Task: estimate the PBE+D3(BJ) result for CuC$_{5}$N$_{3}$H$_{4}$S (space group P2$_{1}$) (-1% isotropic strain within the (001) plane).
Answer: calculated band-gap energy 1.3 eV

Q: What does PBE+D3(BJ) give for LiYPCl (space group R3m) (+1.5% biaxial strain in the (0001) plane)?
A: The hole conductivity effective mass (directional harmonic mean) is 1.990 m0, the E$_{strain}$ is 2.875 meV atom⁻¹ and the average in-plane stress (tensile positive) is 1.619 GPa.

Q: What does DFT-PBEsol give for ordered MgTi$_{0.5}$Hf$_{0.5}$O$_{3}$ (space group R3)?
A: The compression modulus is 163 GPa.

Task: estimate the GFN1-xTB (tight binding) result for ordered W$_{0.75}$Mo$_{0.25}$Se$_{2}$ (space group Pmm2) (+3% isotropic strain within the (010) plane).
Answer: hole conductivity effective mass (directional harmonic mean) 0.618 m0, E$_{strain}$ 19.13 meV atom⁻¹ and average in-plane stress (tensile positive) 5.128 GPa

Q: What does BLYP give for HfNb2V3N6 (space group P3m1) (remark: doubtful: it includes the strain energy of another functional's geometry)?
A: The formation enthalpy is -1.2 eV atom⁻¹.

Task: estimate the HSE06@PBE result for AlGa5P6 (space group Cm) (+2% biaxial strain in the (100) plane).
Answer: calculated direct band gap 2.150 eV

Q: What does CHGNet 0.3.0 (machine-learned potential) give for ordered Ge$_{0.125}$Si$_{0.875}$C (space group P3m1) (shear strain of +2.25% between the [1$\bar{1}$00] and [0001] directions)?
A: The E$_{strain}$ is 0.738 meV atom⁻¹ and the shear stress τ is 1.070 GPa.

Task: estimate the SevenNet-l3i5 (machine-learned potential) result for Ag$_{3}$Zn (space group Pm$\bar{3}$m).
Answer: lowest zone-center optical phonon frequency (negative if imaginary) 78.77 1/cm